First-principles data

Task: estimate the DFT (LDA) result for TiTaNbC<sub>3</sub>(11-20) surface (No. 156) (4.6 Å film).
Answer: work function Φ 4.26 eV

Task: estimate the B3LYP result for BaZnF<sub>4</sub>(010) surface (No. 36) (14.6 Å film).
Answer: electron affinity 1.75 eV

Q: What does optB88-vdW give for AuGaTe<sub>2</sub>(11-20) surface (No. 156) (6.6 Å film)?
A: The electron affinity is 4.77 eV.

Q: What does PET-OMat-S (machine-learned potential) give for a neutral tungsten vacancy (Vac<sub>W</sub>) (site 3 of 4) in VW<sub>4</sub>Ge<sub>3</sub>Si<sub>7</sub> (No. 8) (30-atom cell, from the pure elements)?
A: The ΔE<sub>f</sub> is 3.26 eV.

Task: estimate the PET-OMAD-S (machine-learned potential) result for Ga substituting for Zn (site 1 of 2) in MgZnO2 (Ama2) (1 in 8).
Answer: substitutional energy -0.03 eV

Q: What does DFT-PBE give for GaAlSbBi(11-20) surface (No. 160) (4.5 Å film)?
A: The surface energy σ is 0.33 J/m^2.

Task: estimate the DFT (r2SCAN) result for tellurium-site antimony (SbTe) in B1 BaTe (1 in 16).
Answer: computed widest gap in the density of states around E<sub>F</sub> 1.510 eV and computed gap between the highest occupied and lowest unoccupied levels 0.000 eV

Task: estimate the PBE0 result for ordered In<sub>0.6</sub>Ga<sub>0.4</sub>P<sub>0.6</sub>As<sub>0.4</sub>(010) surface (No. 44) (6.1 Å film).
Answer: computed smallest direct gap 1.914 eV

Task: estimate the DFT (r2SCAN) result for TaCo<sub>3</sub>(0001) surface (No. 166) (4.1 Å film) (remark: doubtful: it includes the strain energy of another functional's geometry).
Answer: surface energy σ 2.48 J/m^2

Q: What does DFT (LDA) give for a (001) film of TiSi2 (about 8 Å thick, with Zr for the outermost Ti)?
A: The mean NN distance is 2.536 Å, the distance between the outermost atomic planes is 6.822 Å and the shortest interatomic distance between a substituted site and the remainder of the film is 2.710 Å.

Task: estimate the HSE06@PBE result for a sheet of Sn2S3Se (Cm) (1 layer).
Answer: computed band gap 1.78 eV

In the lab, GaAs (F-43m) shows a bulk modulus of 75 GPa (cubic).
Task: estimate the DFT-PBE result for zinc-blende GaAs.
Answer: incompressibility 61 GPa